First-principles data

[r²SCAN+rVV10 with HSE06 band edges] P63/mmc Co(0001) on P63mc InN(0001)A (remark: this method failed a lab check: a barrier's change between two metals on one substrate): n-type Schottky barrier height = -0.238 eV, p-type Schottky barrier height = 0.922 eV